Calculated properties

We ran the study of a defect (r2SCAN+rVV10, against HSE06's band edges) on a hydrogen interstitial defect in Ba2SiTe4 (No. 11) and found that its defect's formation energy in mid-gap, under the growth that favours it is 1.64 eV. We ran r2SCAN+U on La2NiTiO6 (P21/c) and found that its density is 6.55 g/cm³ and its energy above competing phases is -28 meV/atom. When pre-perovskite PbTiO3 is calculated with the study of doping limits (r2SCAN, against HSE06's band edges), the n-type doping limit below the conduction-band bottom is 0.34 eV and the p-type doping limit above the valence-band top is 0.84 eV. We ran DFT (r2SCAN) on GaAlAsP (R3m) and found that its bulk modulus is 82 GPa.